Formula & Space group & Functional & Density-of-states mass of conduction electrons [m_0] & Effective density of states at the conduction band edge at 300 K [per cm³] & CB1–CB2 separation [eV] & Hole effective mass mh* [m_0] & Density of states effective mass of holes [m_0] & Effective density of states for holes at T = 300 K [per cm³] \\
\hline
Zn₄ZrTiO₈ & C2/m, No. 12 & r2SCAN & 1.1 & 3e+19 & 0.51 & 1.5 & 1.9 & 6.4e+19 \\
HgGaAlSe₂S₂ & C2, No. 5 & r2SCAN+rVV10 & 0.21 & 2.4e+18 & 1.88 & 0.70 & 0.73 & 1.6e+19 \\